Computed values

Task: estimate the DFT (PBE) result for trigonal ordered Ga$_{0.75}$Al$_{0.25}$As$_{0.5}$Sb$_{0.5}$ (P3m1, no. 156).
Answer: volume 26.7 Å³/atom

Q: What does DFT (PBEsol) give for Al2InGa3Sb6 (Cm) (remark: doubtful: the gap is so narrow that the bands may be crossed or inverted)?
A: The theoretical band gap is 0.03 eV.

Q: What does DFT (PBE) give for tetragonal cesium lead bromide(100) (I4/mcm, no. 140) (8.3 Å film)?
A: The surface energy is 0.09 J/m2.

Q: What does DFT (PBEsol) give for rhombohedral ordered Ga$_{0.2}$Al$_{0.8}$As$_{0.6}$Sb$_{0.4}$(11-20) (R3m, no. 160) (4.2 Å film)?
A: The ionization energy is 5.38 eV.

Task: estimate the SevenNet-l3i5 (machine-learned potential) result for the (100) surface of GaAlTeO6 (P-421m) (4.6 Å film).
Answer: surface energy 0.90 J/m2

Task: estimate the DFT (PBEsol) result for B1 lithium chloride(110) (3.6 Å film).
Answer: mean distance to the nearest neighbour 2.287 Å, distance between the film's outermost nuclei 1.931 Å and shortest distance between two atoms 2.287 Å

Task: estimate the vdW-DF-cx result for cubic lithium tetrafluoroaluminate(110) (P-43m, no. 215) (8.8 Å film).
Answer: theoretical band gap 6.56 eV

Q: What does SevenNet-l3i5 (machine-learned potential) give for a neutral magnesium monovacancy in cubic rubidium magnesium fluoride (35-atom cell, from the pure elements)?
A: The formation energy is 11.14 eV.